When Si on Ga's site at the Ga core of the 30° Shockley partial in GaSb (F-43m) (Burgers vector 1/6⟨112⟩, line along ⟨110⟩, glide plane (111), core structure: glide set, with its core atoms paired along the line, one defect per 17.3 Å of line) is calculated with r²SCAN, the nearest-neighbour distance of Si in the bulk, charge state +1 is 2.63 angstrom and the q_Löwdin(Si), bulk, defect charge +1 is 0.02 e.

When Si substituting for As at an undissociated screw dislocation in gallium arsenide (F-43m, #216) (Burgers vector 1/2⟨110⟩, line along ⟨110⟩, core structure: glide set, reconstructed with a double period, one defect per 16.0 Å of line) is calculated with r²SCAN, the nearest-neighbour distance of Si in the bulk, charge state -1 is 2.37 angstrom and the q_Löwdin(Si), bulk, defect charge -1 is -0.07 e.

When C-site Si at the C core of the 90° Lomer dislocation in silicon carbide (F-43m, #216) (Burgers vector 1/2⟨110⟩, line along ⟨110⟩, glide plane (001), core structure: 5/7 ring, one defect per 12.3 Å of line) is calculated with r²SCAN (remark: the crystal between the cell's cores is strongly sheared), the nearest-neighbour distance of Si in the bulk, charge state 0 is 2.15 angstrom, the q_Löwdin(Si), bulk, defect charge 0 is -0.18 e and the relaxation volume in the bulk, charge state 0 is 15.8 Å³.

We ran r²SCAN on Si_C at the extrinsic Frank partial in carbon (Fd-3m, #227) (Burgers vector 1/3⟨111⟩, line along ⟨110⟩, fault plane (111), core structure: 5/7 ring, with every atom fourfold, one defect per 10.1 Å of line) and found that its nearest-neighbour distance of Si in the bulk, charge state 0 is 1.72 angstrom, its q_Löwdin(Si), bulk, defect charge 0 is 1.27 e and its relaxation volume in the bulk, charge state 0 is 9.0 Å³.